HfCp2Cl2 adsorbed on bare RuO2(110), coverage 0.85 per nm², intact by r2SCAN+rVV10 (remark: partly dissociated, with a bond stretched by over 18%; the slab's magnetism is unchecked; the slab's magnetism is probably much exaggerated; at best metastable, as a reacted form is lower in r2SCAN+rVV10) -> shortest bond from adsorbate C to surface Ru 2.13 Å, shortest bond from adsorbate Hf to surface O 1.95 Å, shortest bond from adsorbate H to surface Ru 1.90 Å, shortest bond from adsorbate C to surface O 1.42 Å, largest change in Hf-C bond length on adsorption 1.967 Å
rearranged form of amorphous SiO2 with OH, then modified (added HF: 0.7 per nm²), recoil ejection of Si(OH)2 from the surface, kick along the outward normal to the group Si(OH)2 as a whole, which has 2 Si-O bonds to the surface and whose Si lies 2.52 Å below the highest atom, 1.45 nm² cell at 0 K by r2SCAN molecular dynamics (remark: not checked against measurements; a learned potential made the glass; the threshold for a recoil of one of its atoms alone could be quite different) -> threshold recoil energy (at which the Si leaves as SiO(OH)2) 16.2 eV
wurtzite-phase AlN(0001) layer between two platinum (111) contacts held at the same potential, 8 cation planes thick, fcc Pt strained to fit the film, abrupt single-domain model, with 1/3 N added for each outermost cation at its top interface, polarized away from the top interface by RPBE on r2SCAN+rVV10 geometries (remark: not checked against measurements; an electrode reconstructed) -> out-of-plane electric field in the film (negative if it opposes the polarization) 5.0 MV/cm
a shorted capacitor of wurtzite Al0.67Sc0.33N (0001) between Pt(111) electrodes, 8 cation planes thick, ordered alloy with zigzag chains of the rarer cation, fcc Pt strained to fit the film, abrupt single-domain model, with Ta in place of the metal of the electrode's first plane at its top interface by PBEsol with a finer k-mesh on r2SCAN+rVV10 geometries (remark: not checked against measurements; an electrode reconstructed) -> energy difference between the polarities (polarized up minus down) 2.42 J/m²
3.0×10²¹ cm⁻³ Pb-doped SiC (polytype 4H, P63mc, C-site dopant fraction 6.25%), ordered neutral h-site dopants, 4 Si neighbors, undoped-host lattice (r2SCAN), site sym. 3m, w/o SOC by r²SCAN (remark: not checked against measurements; the structure may be peculiar to so small a cell; another form is close in energy, and other methods may prefer it; the doped cell is a semimetal) -> band velocity relative to the undoped band's (corrected for the array's band folding, conduction band, at the level that one electron per dopant would reach) 0.92, spectral weight kept by the unfolded band (conduction band, at the level that one electron per dopant would reach) 72 %, share of the band on Pb (conduction band, at the level that one electron per dopant would reach) 5.5 %, share of the band on the replaced atom before doping (conduction band, at the level that one electron per dopant would reach) 1.5 %
rhombohedral LaAlO3 [R-3c], vanadium (V, which isn't a vacancy) on Al's site, charge +2, atom: Al with 6 O at 1.87 to 1.98 Å, 3.8 Å from the defect by PBEsol ΔSCF on r2SCAN geometries (remark: such values missed their lab check, which had only other elements) -> core-level Al 2p binding-energy shift (relative to the perfect crystal) 0.25 eV
amorphous SiO2 on amorphous InGaZnO4, O atom (bonded to 1 Ga at 1.85 Å, 1 Zn at 1.92 Å and 1 In at 2.12 Å; 2.8 Å from the defect's centre; 4.1 Å into the amorphous InGaZnO4 from the interface) at an O vacancy (charge +2; 2.2 Å into the amorphous InGaZnO4 from the interface) in a stack by r2SCAN ΔSCF on HSE06 geometries (remark: atoms' shifts narrowly missed their lab check; one small model of the interface; includes a wider rearrangement of the stack; an unsure alignment; the defect has rebonded away from its first site) -> core-level O 1s binding-energy shift (relative to the mean line inside the amorphous InGaZnO4 without the defect) 0.16 eV
transition state of the gas-phase reaction Mo(cyclo[CH2CHCHCHCHCHCH])(CO)2 + Si(CH3)(OSiH3)3 → Mo(cyclo[CH2CHCHCHCHCHCH])(Si(OSiH3)3)(CH3)(CO)2, singlet path; second reactant: a molecular model of a methyl; surface modeled: a low-k organosilicate by ωB97X-D3(BJ) -> magnitude of the imaginary frequency 100 cm-1, total Hirshfeld charge on the first reactant's atoms 0.21 e
N substituting for O, with H added, near the a-Al$_2$O$_3$/a-InGaZnO$_4$ interface, 6.6 Å deep in a-InGaZnO$_4$, measured from interface 2 by HISS (remark: one site in one model; includes a wider rearrangement of the stack; an unsure charge correction; the passivant doesn't stay bonded at the defect; its depth differs with its charge; not checked against measurements) -> passivation reaction energy (negative if exothermic) exchanging atoms with H2 molecules (Fermi level at mid-gap of amorphous InGaZnO4) -1.76 eV
an extra Zr atom in amorphous Ru80P20, relaxed from the largest voids, mean over sites by r²SCAN (remark: a learned potential made the glass) -> Bader charge of Zr (at rest) 1.68 e, Bader volume of Zr (at rest) 12.1 Å³, magnetic moment of Zr (at rest) 0 μB, distance from Zr to its nearest atom (at rest) 2.63 Å
initially bare GaN(10-10), after adsorbing 4.1 Cl per nm², reaction Cl(g) → Cl(surface), 0.99 nm² cell by r2SCAN+rVV10 (remark: not checked against measurements) -> mean reaction energy (from zero up to this coverage) -2.92 eV
O vacancy near the interface of nitrided SiO2 on 4H-SiC(11-20), distance to interface 1 = 5.3 Å, in a-SiO$_2$, Si coordination number 2 by TASK (remark: one site in one model; the same calculation in HSE06 missed its lab check) -> effective correlation energy U (charge +1) -0.66 eV
amorphous InGaZnO4, O atom (neighbours Ga at 1.86 Å (which has 3 O), Ga at 1.88 Å (5 O), Zn at 1.92 Å (5 O); 2.76 Å from the defect) at an O vacancy holding one H (charge -1; as H on metal; the missing O was bonded to 1 In, 2 Ga and 1 Zn; nearest metals Ga at 1.5 Å, Zn at 1.7 Å, In at 2.4 Å, Ga at 2.5 Å and Ga at 2.9 Å) by HSE06 ΔSCF on r2SCAN geometries (remark: not checked against measurements; a learned potential made the glass; it may ionize in a larger cell; metals trap two of the electrons, and in HSE06 such forms are almost never as stable as charge +1; without the cell's charged background, about 0.2 eV higher per unit of positive charge) -> core-level O 1s binding-energy shift (relative to its element's mean in the defect-free film) -0.23 eV
CH$_3$C(CH)NC(CH$_2$)NC(CH$_2$)CH$_3$* → CH$_3$C(CH)NC(CH$_2$)NC(CH$_2$)CH$_2$* + H* on Al/Cu-terminated η2-CuAl(001) (axes b < c < a) by harmonic transition-state theory on r2SCAN+rVV10//rev-vdW-DF2 (remark: the same calculation in rev-vdW-DF2 missed its lab check on barriers) -> log10 of the forward rate constant in s⁻¹ (200 °C) 2.5, log10 of the forward rate constant in s⁻¹ (300 °C) 4.2, log10 of the forward rate constant in s⁻¹ (400 °C) 5.4, log10 of the backward rate constant in s⁻¹ (300 °C, per site at unit coverages) 8.9
monoclinic zirconium oxide, $\mathrm{Cl_{O}}$–$\mathrm{Sc_{Zr}}$ center, charge -1, spin 1/2, on the O site with 3 Zr at a mean 2.09 Å, about C1 symmetry, nucleus: Zr with 6 O at 2.11 to 2.28 Å and 1 Cl at 2.44 Å, with the most spin by HSE06 (remark: not checked against measurements) -> quadrupole coupling eQVzz/h of ⁹¹Zr -21.3 MHz, field-gradient asymmetry η 0.25
amorphous Ga-Zn-O with Ga:Zn = 5:1, Zn atom (bonded to 4 O; 3.69 Å from the defect) at an O vacancy (charge +2; the missing O was bonded to 2 Ga and 1 Zn; nearest metals Ga at 2.0 Å, Ga at 2.1 Å, Zn at 2.5 Å, Ga at 3.6 Å and Zn at 3.7 Å) by LAK on r2SCAN geometries (remark: such values missed their lab check; a learned potential made the glass) -> quadrupole coupling C_Q of ⁶⁷Zn 45.8 MHz
aqueous cleavage of the Si-O bond of Si(CH3)2-O in the ring Si(CH3)2O(SiH2O) (a cluster model of a low-k organosilicate) by water (helped by H3PO4), 1 M etchant, 3 more waters treated explicitly, associative channel by LC-ωPBE-D3(BJ)/SMD//B3LYP-D4 (remark: this method missed its lab check; in ωB97M-V/SMD it lies below a neighboring minimum, so is no barrier from that side) -> Gibbs energy of the first transition state relative to the separated reactants (Si-O forms, 25 °C) 34.4 kJ/mol
surface reaction SiH$_2$I_ads → SiHI_ads + H_ads on Ti$_5$Si$_3$(0001), Si/Ti termination by rev-vdW-DF2 (remark: this method missed its lab check; the program warned about an electronic state) -> activation barrier from the adsorbed reactant 0.38 eV
otherwise H-covered InN(0001), reaction Ga(C2H5)3(g) + NH2* → NH(Ga(C2H5)2)* + C2H6(g) (exchange with a surface group; the two bonds swap partners) at a surface In atom, H on three top atoms in four, a neighbouring In bears H, 1.30 nm² cell by transition-state theory on rev-vdW-DF2//r2SCAN+rVV10 (remark: not checked against measurements; a higher saddle may lie on the way; a lower path may exist; the saddle covers only a later part of the step; the surface rearranged as it relaxed) -> log10 of the rate constant of crossing the barrier in s⁻¹ (from the start of the path, 400 °C) 1.3, log10 of the rate constant of crossing the barrier in s⁻¹ (from the start of the path, 550 °C) 3.5, log10 of the rate constant of crossing the barrier in s⁻¹ (from the start of the path, 700 °C) 5.0
clean Mo(110), C atom (bonded to H, C and 2 Co, and to 3 Mo of the surface) of intact adsorbed dicobalt hexacarbonyl tert-butylacetylene, adsorption density 0.65 nm⁻² by RPBE ΔSCF on r2SCAN+rVV10 geometries (remark: not checked against measurements; partly dissociated, with a bond stretched by over 18%) -> core-level C 1s binding-energy shift (relative to C bonded to H, C and 2 Co in gaseous CCTBA, after adding the adsorbate-free surface's work function) -1.28 eV
wurtzite-phase Al$_{0.67}$Sc$_{0.33}$N(0001) layer between two tungsten (110) contacts held at the same potential, 8 cation planes thick, ordered alloy with zigzag chains of the rarer cation, bcc W strained to fit the film, abrupt single-domain model, with 1/3 N removed for each outermost cation at its top interface, polarized toward the top interface by HSE06 band edges on the r2SCAN+rVV10 line-up (remark: this method missed its lab check) -> electron barrier (interface that the polarization points away from) 1.33 eV, electron barrier (interface that the polarization points toward) 1.48 eV, hole barrier (interface that the polarization points away from) 2.91 eV, hole barrier (interface that the polarization points toward) 2.76 eV
molybdenite (molybdenum(IV) sulfide) [P6$_3$/mmc], $\mathrm{O_{S}}$, 2H polytype, at the measured lattice, charge 0, C3v symmetry, local vibrational mode: the highest of 3 by HSE06 -> harmonic wavenumber 567 cm-1
amorphous In-Ga-O with In:Ga = 1:5, O atom (neighbours Ga at 1.89 Å (which has 4 O), Ga at 1.90 Å (4 O), Ga at 2.02 Å (4 O); 1.98 Å from the defect) at an O vacancy (charge 0; the missing O was bonded to 3 Ga; nearest metals Ga at 1.5 Å, Ga at 1.7 Å, Ga at 1.9 Å, Ga at 3.6 Å and Ga at 3.6 Å) by HSE06 on r2SCAN geometries (remark: such values missed their lab check; a learned potential made the glass) -> quadrupole coupling C_Q of ¹⁷O 4.82 MHz, field-gradient asymmetry η 0.61
intermediate of the gas-phase ligand exchange Mo(CH2CHCH2)Cp(CO)2 + Al(CH3)3 → Mo(CH3)Cp(CO)2 + Al(CH2CHCH2)(CH3)2, spin singlet, original and newly formed bonds coexisting by PW6B95-D3(BJ)//ωB97X-D3(BJ) (remark: not checked against measurements) -> enthalpy at 298 K relative to the separated reactants 55.6 kJ/mol
α-aluminium oxide, $\mathrm{Ni_{i}}$, charge +1, spin 1/2, about Ci symmetry, nucleus: Ni with 6 O at 2.01 to 2.13 Å and 2 Al at 2.18 Å, part of the defect and with the most spin by r2SCAN on HSE06 geometries (remark: transition-metal guests' couplings missed their lab check; the orbital term is left out, and may be large) -> axial ⁶¹Ni hyperfine coupling b (A∥ = a + 2b) 88.1 MHz
amorphous In-Ga-Zn-O (In:Ga:Zn = 1:4:1), O atom (neighbours Ga at 1.78 Å (which has 3 O), Ga at 1.85 Å (4 O); H at 2.20 Å; 2.04 Å from the defect) at an O vacancy with one H 3.7 Å away (charge 0; as H on metal; the missing O was bonded to 3 Ga; the metals nearest to the vacant site are Ga at 1.5 Å, Zn at 2.1 Å, Ga at 2.6 Å, Ga at 3.1 Å and In at 4.0 Å) by HSE06 on r2SCAN geometries (remark: a learned potential made the glass; this form is never the stable one in HSE06) -> net s spin on the atom (in its PAW sphere) 0.003 electrons, net p spin on the atom (in its PAW sphere) 0.082 electrons
4H-SiC [P63mc], As on Si's site next to Cl on C's site, 4H polytype, charge +1, spin 1/2, on the hexagonal site of C and the hexagonal site of Si, about Cs symmetry, nucleus: As with 3 C at 1.91 Å and 3 Si at 2.51 Å, part of the defect, 4.23 Å from the atom with the most spin by DD-PBE0 on HSE06 geometries -> quadrupole coupling eQVzz/h of ⁷⁵As -203 MHz, net spin on the atom (in its Voronoi cell) 0.001 electrons
cation–anion co-doped tetragonal ZrO$_2$ (P42/nmc) with La on 3.12% of cation sites and H on 1.56% of anion sites, 0 GPa, Zr$_{31}$LaO$_{63}$H quasirandom supercell, single configuration by r²SCAN (remark: not checked against measurements) -> calculated band gap (counting any defect levels) 4.5 eV
cristobalite-like germanium(IV) selenide [I$\bar{4}$2d], $\mathrm{Ni_{Ge}}$ by r2SCAN+rVV10 -> unpaired electrons (charge -1) 3, unpaired electrons (charge -2) 2, local moment on the Ni atom (charge -1, in its PAW sphere) 1.38 μB, local moment on the Ni atom (charge -2, in its PAW sphere) 1.30 μB
amorphous In-Ga-Zn oxide (In:Ga:Zn = 2:1:3), In atom (bonded to 5 O; to 6 O without the defect; 2.25 Å from the defect) at an O vacancy (charge 0; the missing O was bonded to 1 In, 1 Ga and 1 Zn; nearest metals Ga at 1.7 Å, Zn at 1.7 Å, In at 2.2 Å, In at 3.0 Å and Zn at 3.3 Å) by LAK on r2SCAN geometries (remark: such values missed their lab check, which had only other elements; a learned potential made the glass) -> quadrupole coupling C_Q of ¹¹⁵In 184 MHz
the reaction MoO(OH)Br2* → MoOBr2* + OH* on Si-terminated Mo5Si3(110) by rev-vdW-DF2 (remark: this method puts whole depositions too far uphill) -> reaction energy (each species adsorbed separately) -0.23 eV
onefold-coordinated O atom bonded to a single Hf near the interface of amorphous HfO$_2$ on monolayer MoS$_2$, 1.4 Å into the amorphous HfO2 from interface 1, total charge 0, reaction: O-H + H′2 → O-H′ + HH′ by HISS (remark: one path at one site in one model; more than one step, with one saddle converged; not checked against measurements) -> forward barrier 1.33 eV, reverse barrier 1.33 eV